Task: estimate the rev-vdW-DF2 result for SnReSe4 (space group P-3m1).
Answer: density of states within about 0.2 eV of the Fermi level 0.467 states/eV per atom, spin polarisation near the Fermi level 50.74 % and largest spin moment on one atom 0.870 μB